Crystal, Space group, Case, Functional, Remark, EA [eV]
Ga2InTe3, -, "V_Te[0] (site 2 of 6) in a sheet, 36-atom supercell", DFT-PBEsol, doubtful, 3.86
Cd4HgSTe4, R3m, "(11-20) surface, 4.5 Å film", DFT-r2SCAN, -, 3.42
Al3As3InP, P3m1, "(11-20)-oriented surface, slab thickness = 8.1 Å", N12, -, 3.43
F6GaNiTl, P312, "(11-20)-oriented surface, slab thickness = 5.2 Å", r2SCAN+rVV10, -, 3.57